{"compound": "TiFe3PtNi", "space_group": "Amm2", "method": "MACE-MPA-0 (machine-learned potential)", "formation energy [eV/atom]": -0.3}